DFT results

According to HSE06, HfZr2TiO8 [C222, #21] has a calculated largest energy gap near the Fermi level of 4.590 eV and a calculated HOMO-LUMO gap of 4.590 eV.

According to AM05, the (100) surface of SiGe [C2/m] (12.8 Å film, hydrogen-capped) has a CBM depth below vacuum of 3.49 eV.

According to PBEsol, the (0001) surface of W4Mo [R-3m] (13.6 Å film) has a γ_surf of 3.87 J/m².

At the PBE level, Zn substituting for Li in NaLiN2O6 [R-3] (1 in 4) shows a ΔE_sub of 3.15 eV.

According to r2SCAN, the (100) surface of LaCuOSe [P4/nmm] (6.0 Å film) has a calculated energy band gap of 1.20 eV. In the lab, bulk LaCuOSe (P4/nmm) shows a band gap of 2.8 eV (direct).

According to PBE, the (110) surface of CsRbPt3S4 [Fmm2] (8.3 Å film) (remark: doubtful: it includes the strain energy of another functional's geometry) has a γ_surf of 0.81 J/m².

According to PBE, TiVCo2Si2 [P21/m, #11] has a shortest nearest-neighbor distance of 2.265 Å.

According to MACE-MPA-0 (machine-learned potential), TiVSi4 [Amm2, #38] (remark: without LO-TO splitting) has a highest phonon wavenumber at q = 0 (without LO–TO splitting) of 418 1/cm.

According to optB88-vdW, Se replacing Br (Se_Br) in a sheet of Ca2CuO2Br2 (substituted fraction x = 1/8) (remark: doubtful) has a WF of 5.74 eV.

According to PBEsol, N replacing O (N_O) (site 1 of 2) in SnSiO4 [C2221, #20] (substituted fraction x = 1/16) has a net spin magnetization integrated over the cell of 1 Bohr magnetons and a max. atomic spin moment ms of 0.565 Bohr magnetons.

According to PBE, Ti2GeSi3(110) [C2221, #20] (11.9 Å thick film) has a WF of 4.59 eV.

According to r2SCAN, Cu3AlIn2O6(010) [C2/m, #12] (14.2 Å thick film) has an ionisation energy of 4.04 eV.